[r²SCAN+rVV10 on rev-vdW-DF2 geometries] pristine m-HfO₂(-111), ordered monolayer of the amine C4H11N (R-NH2 → RNH2*, R = butyl) (remark: not checked against measurements; a small difference, which magnifies errors): reaction energy per added molecule (on going from 2.29 to 4.58 per nm², negative if favourable) = -1.1 eV